Calculated properties

HISS predicts that the (10-10) surface of Y4Ag2ZnAl (R-3m) (5.8 Å film) has a computed bandgap of 0.0 eV.
r²SCAN predicts that Al4 Ca2 Ir1 Pt3 (C222) has an electronic DOS in a window of about ±0.4 eV centered on the Fermi energy of 0.388 states/eV per atom.
HSE gives C4 Nb4 Ti1 (I4/m) an electronic DOS in a window of about ±0.4 eV centered on the Fermi energy of 0.319 states/eV per atom.
SG4 predicts that a Co1 Ru3 Si5 W1(1 1 0) slab (P4mm) (film 6.2 angstroms in thickness) (remark: doubtful: it includes the strain energy of another functional's geometry) has a surface energy per unit area of 1.9 J m⁻².
HSE predicts that neutral V_Y (site 1 of 3) in Rh3 Y7 (P6_3mc) (40-atom simulation cell) has an electronic DOS in a window of about ±0.4 eV centered on the Fermi energy of 0.734 states/eV per atom.
HSE predicts that neutral v_K in Ba1 K2 Mn1 O8 V2 (P-3m1) (28-atom simulation cell) (remark: doubtful: the result may have an error that comes from the set-up or the analysis) has an avg. 1NN radial relaxation around the defect (+ outward, − inward) of 0.086 Å.
r2SCAN+D3(BJ) gives VTe5 (Cmcm) a computed bandgap of 0.0 eV.
SevenNet-0 (machine-learned potential) predicts that Cs4 Cu1 Rb1 Sb2 (R-3m) has an E_f of -0.3 eV per atom.
LAK gives neutral Al_i in Al7 As4 Ga1 Sb4 (R3) (32-atom simulation cell, with respect to the elemental phases) (remark: doubtful: it includes the strain energy of another functional's geometry) an E_form of 2.5 eV.
PET-OMat-S (machine-learned potential) predicts that the (001) surface of USb (Fm-3m) (15.2 Å film) has a surface energy per unit area of 0.7 J m⁻².
r2SCAN+SOC gives a neutral Ge vacancy (site 1 of 2) in BaIr4Ge6 (I-42m) (33-atom cell) an electronic DOS in a window of about ±0.4 eV centered on the Fermi energy of 0.264 states/eV per atom.
PET-OMat-S (machine-learned potential) gives the (101) surface of Sn4SbAs2 (I-42m) (5.2 Å film) a surface energy per unit area of 0.4 J m⁻².
r²SCAN gives Ga1 Mn1 Ni3 (C2/c) (remark: doubtful; without LO-TO splitting) a highest-frequency Γ mode without LO–TO splitting of 297 1/cm.
GGA-PBEsol predicts that Ga4 Zr5 (P6_3/mcm) has an electronic DOS in a window of about ±0.4 eV centered on the Fermi energy of 0.892 states/eV per atom.
GGA-PBEsol predicts that Zr_Ba in tetragonal BaO2 (sublattice concentration 1/16) (remark: doubtful: the cells may differ in a second way, such as a distortion that only some of them made, so their differences needn't come from the stated change) has a substitutional energy of -1.7 eV.
PBEsol+DMFT gives a Fe1 Li1 O6 Sn2(0 0 1) slab (C2/c) (film 5.5 angstroms in thickness) (remark: not the ground state) a largest local d moment surviving at long times in the paramagnet of 4.725 Bohr magnetons and a maximum equal-time d-shell moment of 4.750 Bohr magnetons.
HSE predicts that the (110) surface of La4As2TeS (Imma) (15.3 Å film) has a computed bandgap of 0.0 eV.
HISS gives Rb_Cs (5-fold site) in Cs3 Mn1 O3 (P1) (sublattice concentration 1/12) a computed widest band gap in the vicinity of the Fermi level of 3.872 eV, a computed gap between the highest occupied and lowest unoccupied levels of 3.872 eV, a total spin magnetic moment of the cell of 0.000 Bohr magnetons and a largest local spin magnetic moment μ_spin of 3.324 Bohr magnetons.
r²SCAN predicts that BaAg2Sn2 (I4/mmm) has an electronic DOS in a window of about ±0.4 eV centered on the Fermi energy of 0.373 states/eV per atom.
EAM (force field) gives an Ag4 Pd5(1 0 0) slab (I4/mmm) (film 12.6 angstroms in thickness) a surface energy per unit area of 1.5 J m⁻².
DFT-LDA gives a Ge2 Ni1 Pd2 Ru1(0 0 1) slab (P4_2/nmc) (film 19.1 angstroms in thickness) (remark: doubtful: it includes the strain energy of another functional's geometry) a surface energy per unit area of 1.5 J m⁻².
BLYP gives neutral Ca_Zn in Ca2 Ni2 Zn1 (Immm) (40-atom simulation cell) an electronic DOS in a window of about ±0.4 eV centered on the Fermi energy of 0.518 states/eV per atom.
rev-vdW-DF2 predicts that Bi1 Ge2 Sb3 Te8 (Cm) has an avg. distance from Sb to its 6 NNs of 3.103 Å and an avg. distance from Bi to its 6 NNs of 3.144 Å.
r²SCAN gives a Cu3 Ir1(11-20) slab (R-3m) (film 5.2 angstroms in thickness) a WF of 4.7 eV.
GGA-PBEsol gives a (110)-oriented film of Ag1 Au1 In1 Y1 (roughly 10 Å in thickness, outermost Ag sites occupied by Pd) a WF of 3.6 eV.
HSEsol+SOC predicts that a Bi1 Hf1 Zr1(1 0 0) slab (I4mm) (film 11.2 angstroms in thickness) has a WF of 3.8 eV.
HLE16 predicts that Sn_P in Ge1 O8 P2 Sr1 (C2/m) (sublattice concentration 1/8) has a total spin magnetic moment of the cell of 0.998 Bohr magnetons and a largest local spin magnetic moment μ_spin of 0.785 Bohr magnetons.
GGA-PBEsol predicts that a Ge4 Ir2 La1 Sr1(0 1 0) slab (Amm2) (film 6.6 angstroms in thickness) has a computed bandgap of 0.0 eV.
rev-vdW-DF2 predicts that Al_Nb in A15 Nb3Te (sublattice concentration 1/24) has an electronic DOS in a window of about ±0.4 eV centered on the Fermi energy of 0.577 states/eV per atom.
GGA-PBEsol gives Si_Mo in WC-type MoC (sublattice concentration 1/18) an electronic DOS in a window of about ±0.4 eV centered on the Fermi energy of 0.300 states/eV per atom.
HSE gives an Al5 Co1 Mn4(1 1 0) slab (P4/mmm) (film 7.8 angstroms in thickness) a computed bandgap of 0.0 eV.
r2SCAN+SOC gives a neutral Ga vacancy in LaCu3Ga4 (P4/mmm) (32-atom cell, from the pure elements) (remark: doubtful: it includes the strain energy of another functional's geometry) an E_form of 1.6 eV.